| Crystal | Symmetry | Method | Result | expt. |
|---|---|---|---|---|
| ZnBe2S3 | Pmn21, no. 31 | r²SCAN | V/N 16.0 Å^3/atom | - |
| rhombohedral Sb2Se3 | R-3m, no. 166 | optB86b-vdW | density ρ 5.90 g/cm^3; decomposition energy (negative if stable) -43 meV atom⁻¹; DOS at the Fermi level 0.00 per eV per atom | Sb2Se3 (orthorhombic, Pnma): density 5.81 g/cm³ (298 K) |